{"compound": "ordered Mg0.25Zn0.75O", "space_group": "#215", "system": "neutral Cu interstitial, 32-atom cell, from the pure elements", "method": "PBE+D3", "remark": "doubtful: it includes the strain energy of another functional's geometry", "defect formation energy [eV]": 3.17}
{"compound": "akdalaite (HAl5O8)", "system": "neutral O monovacancy (site 4 of 4), 28-atom cell, from the pure elements", "method": "PBE", "defect formation energy [eV]": 6.65}
{"compound": "ferroelectric TaLiO3", "system": "neutral Ta monovacancy, 40-atom cell, from the pure elements", "method": "PBEsol", "remark": "doubtful: it includes the strain energy of another functional's geometry", "defect formation energy [eV]": 18.71}
{"compound": "Hg2Cd4SSe5", "space_group": "#156", "system": "neutral Cd monovacancy (site 4 of 4), 36-atom cell, from the pure elements", "method": "PBE", "defect formation energy [eV]": 3.11}